DFT results

According to PBE+D3(BJ), Sn substituting for Pt (next to 6 Se) in Pt3S2Se4 in P-3m1 (1 in 12) has a length of lattice vector a of 3.711 Å, a c-axis length of 14.57 Å, a doped-site bond distance d_avg, averaged over the 6 nearest neighbours of 2.669 Å and a change in average atomic volume of 2.373 %.